{"formula": "NaCdI3", "sg": "R-3", "case": "+2% biaxial strain in the (0001) plane, other dimensions held", "xc": "GLLB-SC", "electron effective mass [m_e]": 0.37}
{"formula": "CsRb3S2", "sg": "P-4m2, no. 115", "xc": "r2SCAN meta-GGA", "electron effective mass [m_e]": 0.36}
{"formula": "NbNO5", "sg": "P4/nmm", "xc": "rSCAN", "electron effective mass [m_e]": 0.82}
{"formula": "InGaSSe", "sg": "Pmn21, no. 31", "xc": "GGA-PBEsol", "remark": "doubtful: it relaxed to a cell whose proportions differ from the given one's by over 8%", "electron effective mass [m_e]": 0.21}